Simulation summary

crystal; space group; functional; result
cubic Sr3Ni4Ge4; I-43m, No. 217; r²SCAN; "plasma frequency 2.52 eV; RMS Fermi velocity 3.72 ×10⁵ m/s; product of electrical resistivity ρ and carrier mean free path λ 33.4 ×10⁻¹⁶ Ω m²; spin polarization of the current 95 %"
orthorhombic Ca3YIn2; Pmc21, No. 26; r²SCAN; "plasma frequency 1.83 eV; RMS Fermi velocity 2.28 ×10⁵ m/s; product of electrical resistivity ρ and carrier mean free path λ 35.9 ×10⁻¹⁶ Ω m²; smallest principal plasma frequency 1.43 eV; plasma frequency along the direction where it is highest 2.33 eV; ρλ product along the best axis 24.6 ×10⁻¹⁶ Ω m²"
tetragonal YPt9Al2; P4/mmm, No. 123; r²SCAN; "plasma frequency 3.72 eV; RMS Fermi velocity 3.63 ×10⁵ m/s; product of electrical resistivity ρ and carrier mean free path λ 14.1 ×10⁻¹⁶ Ω m²; smallest principal plasma frequency 2.90 eV; plasma frequency along the direction where it is highest 4.07 eV; ρλ product along the best axis 11.8 ×10⁻¹⁶ Ω m²"
LaCuZn3; Cmcm; r²SCAN; "plasma frequency 4.02 eV; RMS Fermi velocity 4.17 ×10⁵ m/s; product of electrical resistivity ρ and carrier mean free path λ 14.2 ×10⁻¹⁶ Ω m²; smallest principal plasma frequency 3.50 eV; plasma frequency along the direction where it is highest 4.57 eV; ρλ product along the best axis 10.9 ×10⁻¹⁶ Ω m²"